First-principles data

When initially clean Rh(100) after adsorption of 10.5 I atoms per nm² (1.15 nm² cell) is calculated with r2SCAN+rVV10 (remark: a rebuilt layer, which a real surface needn't reach; its electronic state is in doubt; r2SCAN+rVV10's magnetism here may be an artefact), the average Bader charge on added I atoms coordinated to 4 Rh is 0.06 e and the mean bonded I-Rh interatomic distance, added I attached to 4 Rh is 2.669 angstrom.
We ran r2SCAN+rVV10 on the SrO-terminated (001) surface of tetragonal SrTiO₃, bare before adsorbing 5.0 HF per nm² (1.21 nm² cell) (remark: a rebuilt layer, which a real surface needn't reach) and found that its average Bader charge on added H atoms coordinated to 1 O is 0.62 e and its mean bonded H-O interatomic distance, added H attached to 1 O is 0.982 angstrom.
When the initially bare (100) surface of ZrN after replacing 1.2 N per nm² with 3 F each (0.84 nm² cell) is calculated with r2SCAN+rVV10, the average Bader charge on added F atoms coordinated to 2 Zr is -0.79 e and the mean bonded F-Zr interatomic distance, added F attached to 2 Zr is 2.180 angstrom.
We ran r2SCAN+rVV10 on initially unpassivated 4H-SiC(11-20) with 3.7 nm⁻² adsorbed S (1.07 nm² cell) and found that its ⟨q_Bader⟩ of added S with 1 C and 2 Si neighbours is -0.51 e, its S–Si bond length averaged over added S with 1 C and 2 Si neighbours is 2.505 angstrom and its mean d(S–C) for added S coordinated to 1 C and 2 Si is 1.859 angstrom.
When α-MoO₃(010) (initially bare) at a coverage of 5.4 HF/nm² (1.29 nm² cell) is calculated with r2SCAN+rVV10 (remark: a rebuilt layer, which a real surface needn't reach; the slab may be too thin), the average Bader charge on added H atoms coordinated to 1 O is 0.65 e and the mean bonded H-O interatomic distance, added H attached to 1 O is 0.980 angstrom.
When GaN(10-10):NH₂,H (one NH₂ per top Ga, one H per top N) + 2.0 HCl nm⁻² (0.99 nm² cell) is calculated with r2SCAN+rVV10, the mean Bader charge (added Cl held by hydrogen bonds alone) is -0.78 e.
When initially bare diamond(100), with symmetric dimers (2×1), after adsorbing 7.9 O per nm² (1.01 nm² cell) is calculated with r2SCAN+rVV10 (remark: a rebuilt layer, which a real surface needn't reach; r2SCAN+rVV10's magnetism here may be an artefact), the average Bader charge on added O atoms coordinated to 2 C is -1.00 e.